Simulation summary

Within DFT (r2SCAN), Zr2NiSi2 (C2/m, #12) is found to have a bare plasma frequency ω_pl of 2.79 eV, an rms band velocity at the Fermi level of 2.65 ×10⁵ m/s, a λ × ρ_0 of 19.7 ×10⁻¹⁶ Ω m², a lowest Drude plasma frequency of 2.59 eV, a largest principal plasma frequency of 3.12 eV and a best-axis ρλ of 17.0 ×10⁻¹⁶ Ω m².